Computed values

crystal & space group & theory & remark & net magnetization [μB per atom] \\
\hline
ThAgHg & P63/mmc & DFT-r2SCAN & the magnetic order is undecided & 0.00 \\